{"compound": "Ta2Te2O11", "space_group": "C2/c, no. 15", "system": "temperature: 1300, phases: crystal", "method": "DFT-r2SCAN", "volume of the crystal at 1300 K from ab initio molecular dynamics [Å³ per atom]": 12.17}